We ran r2SCAN+rVV10 on a C atom (in C9H21HfO3; bonded to H, O and 2 C; one of 3 alike) of the adsorbed product of the step O-H* + Hf(OiPr)4 → O-Hf(OiPr)3* + iPrOH on low-cristobalite SiO2 (101) facet terminated by single silanols at 4.9/nm² (θ = 0.61 nm⁻²) (remark: the product may have lower forms) and found that its bond length C-H is 1.10 Å, its bond length C-O is 1.42 Å, its bond length C-C is 1.52 Å and its height above the adsorbate-free surface's top heavy atom is 3.0 Å.